wurtzite Al0.67Sc0.33N with Ca on 4.17% of the cation sites and Hf on 4.17% of the cation sites, stress-free, one quasi-random Al28Sc16Hf2Ca2N48 cell by LDA (remark: the same calculation in r2SCAN+rVV10 missed its lab check) => electromechanical coupling kt² 29.7 %